compound & space group & method & magnetic moment per atom [μB/atom] \\
\hline
InWO4 & No. 2 & r2SCAN & 0.00 \\
CrSe & P42/mmc & r²SCAN+rVV10 & 2.00 \\